First-principles data

* HfAs(001) surface (Cmcm, no. 63), d_slab = 17.5 Å: r2SCAN average nearest-neighbour interatomic distance 2.684 Å, slab thickness between the outermost nuclei 15.58 Å, minimum distance between any two atoms 2.582 Å
* CuScBaTe3 (Cmcm, no. 63), sodium incorporated on the barium sublattice, 1 in every 6 substituted: HSE06 (remark: doubtful: it includes the strain energy of another functional's geometry) substitution energy E_sub 2.72 eV
* Mg3ZrCu4 (R-3m), (10-10) surface, 5.1 Å film: HSE06 (remark: doubtful: the cells may differ in a second way, such as a distortion that only some of them made, so their differences needn't come from the stated change) vacuum work function 3.52 eV
* Sn4AgPd2 (R-3m, no. 166): HISS computed band gap Eg 0.00 eV